HfO2 on Si(001) with an interfacial SiO2 layer, Si atom (bonded to 4 O at 1.60 to 1.63 Å; bonded to the added O; 1.7 Å into the amorphous SiO2 from the SiO2/HfO2 interface nearest the channel's upper face) at interstitial O (charge -2; 3.1 Å into the amorphous SiO2 from the SiO2/HfO2 interface nearest the channel's upper face) in a stack by r2SCAN ΔSCF on HSE06 geometries (remark: atoms' shifts narrowly missed their lab check; one small model of the interface; includes a wider rearrangement of the stack; atoms move off their sites; the frozen core made Si's shifts 12% too large in test molecules) => Si 2p binding energy shift with respect to the same atom without the defect -0.59 eV
zinc-blende SiGe [F-43m], osmium incorporated on the silicon sublattice, an ordered alloy, charge 0, atom: Si with 4 Ge at 2.40 to 2.42 Å, 3.9 Å from the defect by PBEsol ΔSCF on r2SCAN geometries (remark: such values missed their lab check; metastable, as the same atoms form a lower defect; one k-point can split like atoms by about 0.3 eV; the frozen core may make Si's shifts 10 to 20% too large) => ΔEB(Si 2p) relative to the perfect crystal -0.10 eV
Mo(110)/a-SiO2/Mo(110) MIM structure with 1.8 added oxygen atoms per nm², Si atom (bonded to 3 O at 1.65 to 1.71 Å and 1 C at 1.84 Å; bonded to the added C; 3.0 Å into the amorphous SiO2 from the electrode's outer plane) at C on O's site (1.4 Å outside the electrode's outer plane) in a stack by r2SCAN ΔSCF (remark: atoms' shifts narrowly missed their lab check; one small model of the interface; the stack has a lower, rebuilt form; the shift's zero is unsure by a few tenths of an eV; the frozen core made Si's shifts 12% too large in test molecules) => Si 2p XPS chemical shift from the mean binding energy 3–5.5 Å from the metal electrode in defect-free amorphous SiO2 -1.70 eV
(1-100) GaN capped with SiO2, Si atom (bonded to 3 O at 1.57 to 1.85 Å and 1 N at 1.79 Å; 2.2 Å from the defect's centre; 0.7 Å into the amorphous SiO2 from the interface) at an O vacancy (charge +2; 1.4 Å into the amorphous SiO2 from the interface) in a stack by PBEsol ΔSCF on HSE06 geometries (remark: atoms' shifts narrowly missed their lab check; one small model of the interface; the frozen core made Si's shifts 12% too large in test molecules; not converged with the cell's size) => ΔEB(Si 2p) referenced to the average line position inside the a-SiO2 layer without the defect 1.14 eV, initial-state (IS) core-level shift ΔEIS of Si 2p, with the mean binding energy inside the defect-free amorphous SiO2 taken as zero 1.99 eV
Al2O3 on Si(001), Si atom (bonded to 2 O at 1.70 to 1.80 Å and 2 Si at 2.41 to 2.44 Å; 0.0 Å from the defect's centre; 0.1 Å into the Si from the interface) at a Si dangling bond (backed by two Si and one O) (charge +1; 0.1 Å into the Si from the interface) in a stack by PBEsol ΔSCF on HSE06 geometries (remark: atoms' shifts narrowly missed their lab check; one small model of the interface; the frozen core made Si's shifts 12% too large in test molecules) => silicon 2p core-electron binding energy relative to its average inside the Si with the defect absent 2.47 eV, Si 2p initial-state shift with respect to the average binding energy in the interior of the silicon without the defect 2.21 eV, screening contribution to the Si 2p binding-energy shift with respect to the average inside the silicon without the defect 0.26 eV
SiO2 on the (0001) and (000-1) surfaces of 4H-SiC, Si atom (bonded to 3 C at 1.86 to 1.97 Å; 1.9 Å from the defect's centre; 6.4 Å into the 4H-SiC from the interface at the C face (000-1) of 4H-SiC) at a C vacancy (charge 0; 6.4 Å into the 4H-SiC from the interface at the Si face (0001) of 4H-SiC) in a stack by PBEsol ΔSCF on HSE06 geometries (remark: atoms' shifts narrowly missed their lab check; one small model of the interface; the frozen core made Si's shifts 12% too large in test molecules) => EB(Si 2p) − ⟨EB⟩(Si 2p inside defect-free 4H-SiC) -0.40 eV, initial-state contribution to the Si 2p core-level shift relative to the mean line position inside defect-free 4H-SiC 0.10 eV, core-hole relaxation contribution to the Si 2p chemical shift vs. the defect-free 4H-SiC interior average -0.50 eV
BN [F-43m], defect pair of silicon incorporated on the boron sublattice and silicon incorporated on the boron sublattice, charge 0, atom: Si with 4 N at 1.71 to 1.81 Å and 1 Si at 2.18 Å, part of the defect by r2SCAN ΔSCF (remark: such values missed their lab check; the frozen core may make Si's shifts 10 to 20% too large) => Si 2p core-level binding energy shift relative to substitutional Si on the B site in charge state +1 -2.36 eV, initial-state component of the Si 2p XPS chemical shift, referenced to silicon substituting for boron in the +1 charge state -1.91 eV, core-hole screening contribution to the Si 2p binding-energy shift with respect to substitutional Si_B with charge +1 -0.45 eV
HfO2/SiO2 on s-Si0.75Ge0.25(001) (pseudomorphic to Si), Si atom (bonded to 1 F at 1.68 Å, 1 O at 1.69 Å, 2 Si at 2.47 to 2.61 Å and 1 Ge at 2.47 Å; bonded to the added F; 0.1 Å into the amorphous SiO2 from the Si0.75Ge0.25/SiO2 interface at the channel's upper face) at an O vacancy with added F (charge -1; 0.6 Å into the amorphous SiO2 from the Si0.75Ge0.25/SiO2 interface at the channel's upper face) in a stack by HSE06 ΔSCF (remark: atoms' shifts narrowly missed their lab check; one small model of the interface; the alloy is an ordered stand-in; the frozen core made Si's shifts 12% too large in test molecules) => Si 2p binding energy shift with respect to the same atom without the defect -0.63 eV
wurtzite GaN [P63mc], Li on Ga's site next to Si on Ga's site, charge -1, atom: Si with 4 N at 1.72 to 1.80 Å, part of the defect by PBEsol ΔSCF on r2SCAN geometries (remark: such values missed their lab check; the frozen core may make Si's shifts 10 to 20% too large) => Si 2p core-level binding energy shift relative to substitutional Si on the Ga site in charge state +1 -0.99 eV
baddeleyite-type HfO2, defect pair of silicon incorporated on the hafnium sublattice and zirconium incorporated on the hafnium sublattice, charge 0, atom: Si with 4 O at 1.64 to 1.73 Å, part of the defect by PBEsol ΔSCF on r2SCAN geometries (remark: such values missed their lab check; the frozen core may make Si's shifts 10 to 20% too large) => Si 2p core-level binding energy shift relative to substitutional Si on the Hf site in charge state 0 -0.03 eV
HfSiO4 [I41/amd], defect pair of nitrogen incorporated on the oxygen sublattice and silicon on the hafnium site, charge +1, atom: Si with 5 O at 1.82 to 1.93 Å, 1 N at 1.86 Å and 1 Si at 2.63 Å, part of the defect by HSE06 ΔSCF on r2SCAN geometries (remark: such values missed their lab check; the frozen core may make Si's shifts 10 to 20% too large) => ΔEB(Si 2p) relative to the perfect crystal 2.11 eV
SiO2/strained-Si0.75Ge0.25(001) (in-plane lattice constant of Si), Si atom (bonded to 3 Si at 2.32 to 2.36 Å and 1 Ge at 2.40 Å; 3.9 Å from the defect's centre; 6.3 Å into the Si0.75Ge0.25 from the interface) at a Ge vacancy (charge 0; 6.3 Å into the Si0.75Ge0.25 from the interface) in a stack by PBEsol ΔSCF on HSE06 geometries (remark: atoms' shifts narrowly missed their lab check; one small model of the interface; the alloy is an ordered stand-in; the frozen core made Si's shifts 12% too large in test molecules) => Si 2p binding energy shift with respect to the same atom without the defect -0.26 eV, contribution of initial-state effects to the silicon 2p XPS shift compared with the same atom without the defect -0.19 eV, core-hole screening contribution to the Si 2p shift with respect to the same atom in the absence of the defect -0.07 eV
ZrO2 on Si(001) with an interfacial SiO2 layer, Si atom (bonded to 4 Si at 2.35 Å; 2.7 Å from the defect's centre; 7.1 Å into the Si from the Si/SiO2 interface at the channel's lower face) at interstitial H (charge -1; 7.4 Å into the Si from the Si/SiO2 interface at the channel's lower face) in a stack by PBEsol ΔSCF on HSE06 geometries (remark: atoms' shifts narrowly missed their lab check; one small model of the interface; the frozen core made Si's shifts 12% too large in test molecules) => silicon 2p core-electron binding energy relative to its average inside the Si with the defect absent -0.34 eV, Si 2p initial-state shift with respect to the average binding energy in the interior of the silicon without the defect -0.31 eV, screening contribution to the Si 2p binding-energy shift with respect to the average inside the silicon without the defect -0.03 eV
Si4O5N2 on Si(001), Si atom (bonded to 3 O at 1.64 to 1.66 Å and 1 Si at 2.48 Å; 1.3 Å from the defect's centre; 4.2 Å into the amorphous Si4O5N2 from the interface) at an O vacancy (charge 0; 4.2 Å into the amorphous Si4O5N2 from the interface) in a stack by HSE06 ΔSCF (remark: atoms' shifts narrowly missed their lab check; one small model of the interface; the frozen core made Si's shifts 12% too large in test molecules; includes this model's interface dipole) => silicon 2p core-electron binding energy relative to its average inside the Si with the defect absent 3.42 eV
Si3N4 capped with SiO2, Si atom (bonded to 4 N at 1.69 to 1.90 Å; 4.9 Å from the defect's centre; 2.4 Å into the amorphous Si3N4 from the interface) at a Si dangling bond (backed by three N) with Al in place of the Si (charge 0; 1.8 Å into the amorphous Si3N4 from the interface) in a stack by HSE06 ΔSCF (remark: atoms' shifts narrowly missed their lab check; one small model of the interface; the frozen core made Si's shifts 12% too large in test molecules) => Si 2p binding energy shift with respect to the same atom without the defect 0.00 eV
Al2O3 film on (0001)-oriented 4H-SiC, Si atom (bonded to 1 H at 1.79 Å and 4 C at 1.90 to 1.95 Å; bonded to the added H; 5.8 Å into the 4H-SiC from the interface at the Si face (0001) of 4H-SiC) at interstitial H (charge -1; 5.2 Å into the 4H-SiC from the interface at the Si face (0001) of 4H-SiC) in a stack by PBEsol ΔSCF on HSE06 geometries (remark: atoms' shifts narrowly missed their lab check; one small model of the interface; the frozen core made Si's shifts 12% too large in test molecules) => Si 2p binding energy shift with respect to the same atom without the defect -0.49 eV, contribution of initial-state effects to the silicon 2p XPS shift compared with the same atom without the defect -0.43 eV, core-hole screening contribution to the Si 2p shift with respect to the same atom in the absence of the defect -0.06 eV
fully strained Si0.5Ge0.5 on Si(001), Si atom (bonded to 1 H at 1.61 Å, 1 Si at 2.31 Å and 3 Ge at 2.36 to 2.62 Å; bonded to the added H; 8.0 Å into the Si0.5Ge0.5 from the other interface) at interstitial H (charge -1; 7.9 Å into the Si0.5Ge0.5 from the interface) in a stack by HSE06 ΔSCF (remark: atoms' shifts narrowly missed their lab check; one small model of the interface; the frozen core made Si's shifts 12% too large in test molecules) => Si 2p binding energy shift with respect to the same atom without the defect -0.47 eV
Hf0.5Zr0.5O2 on Si(001) with an interfacial SiO2 layer, Si atom (bonded to 4 O at 1.60 to 1.68 Å; 4.1 Å from the defect's centre; 0.9 Å into the amorphous SiO2 from the SiO2/Hf0.5Zr0.5O2 interface nearest the channel's lower face) at interstitial H (charge +1; 1.2 Å into the amorphous SiO2 from the SiO2/Hf0.5Zr0.5O2 interface nearest the channel's lower face) in a stack by PBEsol ΔSCF on HSE06 geometries (remark: atoms' shifts narrowly missed their lab check; one small model of the interface; a final state kept from drawing electrons into an empty level; the frozen core made Si's shifts 12% too large in test molecules; includes this model's interface dipole) => silicon 2p core-electron binding energy relative to its average inside the Si with the defect absent 3.78 eV, Si 2p initial-state shift with respect to the average binding energy in the interior of the silicon without the defect 1.89 eV, screening contribution to the Si 2p binding-energy shift with respect to the average inside the silicon without the defect 1.89 eV
model 2 of the amorphous SiO2/amorphous InGaZnO4 heterostructure, Si atom (bonded to 4 O at 1.60 to 1.64 Å; 3.4 Å from the defect's centre; 1.2 Å into the amorphous SiO2 from the interface) at an O vacancy (charge 0; 2.9 Å into the amorphous SiO2 from the interface) in a stack by PBEsol ΔSCF on HSE06 geometries (remark: atoms' shifts narrowly missed their lab check; one small model of the interface; includes a wider rearrangement of the stack; atoms move off their sites; the carrier is trapped on other atoms nearby; the frozen core made Si's shifts 12% too large in test molecules) => ΔEB(Si 2p) referenced to the average line position inside the a-SiO2 layer without the defect -0.46 eV, initial-state (IS) core-level shift ΔEIS of Si 2p, with the mean binding energy inside the defect-free amorphous SiO2 taken as zero -0.16 eV, ΔBE(Si 2p), final-state component, w.r.t. avg. BE inside defect-free a-SiO2 -0.30 eV
N-incorporated SiO2 on Si(001), Si atom (bonded to 1 N at 1.75 Å, 1 S at 2.16 Å and 2 Si at 2.34 to 2.36 Å; bonded to the added S; 1.2 Å into the Si from the interface) at a regular Si-Si bond with added S (charge 0; 0.9 Å into the Si from the interface) in a stack by PBEsol ΔSCF on HSE06 geometries (remark: atoms' shifts narrowly missed their lab check; one small model of the interface; the frozen core made Si's shifts 12% too large in test molecules) => Si 2p binding energy shift with respect to the same atom without the defect 0.33 eV, contribution of initial-state effects to the silicon 2p XPS shift compared with the same atom without the defect 0.23 eV, core-hole screening contribution to the Si 2p shift with respect to the same atom in the absence of the defect 0.10 eV